Calculated properties

r2SCAN+rVV10 gives a CuInP2S6-type monolayer of CuInP2S6 at the transition state of uniform reversal with its dipole like the polar form's (the polar form is taken with its dipole pointing up, in an applied vertical field D/ε0, positive upward, atoms held fixed) (remark: not checked against measurements) an energy relative to its polar form at -2 V/nm of 231.53 meV per 10-atom cell, an energy relative to its polar form at -1 V/nm of 238.70 meV per 10-atom cell, an energy relative to its polar form at -0.4 V/nm of 243.06 meV per 10-atom cell, an energy relative to its polar form at 0 V/nm of 245.99 meV per 10-atom cell, an energy relative to its polar form at 0.4 V/nm of 248.95 meV per 10-atom cell and an energy relative to its polar form at 1 V/nm of 253.41 meV per 10-atom cell.